First-principles data

ferroelectric orthorhombic ZrO2 (space group Pca21) with 1.56% of the anion sites occupied by N and 1.56% by H, stress-free, Zr32O62NH cell
functional: r2SCAN+rVV10
mean net Bader charge of Zr: 2.68 e
mean net Bader charge of O: -1.35 e
mean net Bader charge of N: -1.69 e
mean net Bader charge of H: -0.64 e